DFT results

* chalcopyrite ZnSiAs2 in I-42d, (110) face, ZnSiAs2-terminated, with ZnSiAs2 beneath: r2SCAN meta-GGA outward relaxation of surface Si atoms relative to the slab center -0.47 Å, outward relaxation of surface Zn atoms relative to the slab center -0.42 Å
* CrAs in P63/mmc, (0001) face, terminated by half a layer of As, with Cr beneath: r2SCAN meta-GGA outward relaxation of surface As atoms relative to the slab center -0.14 Å
* CuScOSe in P4/nmm, (101) face, Sc-terminated, with CuO beneath: r2SCAN meta-GGA outward relaxation of surface Sc atoms relative to the slab center -0.25 Å
* Ba3Sc2WO9 in P-3m1, (10-11) surface, ending in half a plane of BaO over ScO2: r2SCAN meta-GGA outward relaxation of surface Ba atoms relative to the slab center 0.01 Å, outward relaxation of surface O atoms relative to the slab center 0.63 Å
* Mg2Ir5GaB2 in P4/mbm, (110) face, terminated by half a layer of Ga, with MgIr2 beneath: r2SCAN meta-GGA outward relaxation of surface Ga atoms relative to the slab center -0.14 Å
* BaAlGeF in P4/nmm, (100) face, BaAlGeF-terminated, with BaAlGeF beneath: r2SCAN meta-GGA outward relaxation of surface Ba atoms relative to the slab center -0.05 Å, outward relaxation of surface Al atoms relative to the slab center -0.32 Å, outward relaxation of surface Ge atoms relative to the slab center 0.03 Å, outward relaxation of surface F atoms relative to the slab center 0.14 Å
* Ruddlesden–Popper La4Co3O10 in P21/c, (010) face, terminated by half a layer of O, with O, pattern: 1 of 2 that end so beneath: r2SCAN meta-GGA outward relaxation of surface O atoms relative to the slab center -0.31 Å
* DyPdGa2 in Cmcm, (001) face, Ga-terminated, with DyPd beneath: r2SCAN meta-GGA outward relaxation of surface Ga atoms relative to the slab center -0.25 Å
* ZnTa2O6 in Imm2, (110) face, terminated by half a layer of O, with O and Ta beneath: r2SCAN meta-GGA outward relaxation of surface O atoms relative to the slab center 0.36 Å
* HoS in Fm-3m, (111) surface, ending in half a plane of S over Ho: r2SCAN meta-GGA outward relaxation of surface S atoms relative to the slab center -0.07 Å
* AgAsSeS in Pm, (010) face, terminated by half a layer of AgSe, with AsS beneath: r2SCAN meta-GGA outward relaxation of surface Ag atoms relative to the slab center -1.12 Å, outward relaxation of surface Se atoms relative to the slab center -0.09 Å
* Ba2MgReO6 in Fm-3m, (100) surface, ending in half a plane of Ba over O: r2SCAN meta-GGA outward relaxation of surface Ba atoms relative to the slab center -0.25 Å
* K2PdCl4 in P4/mmm, (111) face, Cl-terminated, with K2PdCl2 beneath: r2SCAN+rVV10 outward relaxation of surface Cl atoms relative to the slab center -0.06 Å
* inverse trirutile Cr2WO6, (110) face, terminated by 3 O, with Cr4W2O6 beneath: r2SCAN+U outward relaxation of surface O atoms relative to the slab center -0.01 Å
* Ca2Fe3O8 in P-1, (01-1) face, O-terminated, with O and Ca beneath: r2SCAN+U outward relaxation of surface O atoms relative to the slab center -0.13 Å
* ZrGa2 in Cmmm, (110) face, terminated by half a layer of Ga, with Ga and Zr beneath: r2SCAN meta-GGA outward relaxation of surface Ga atoms relative to the slab center 0.05 Å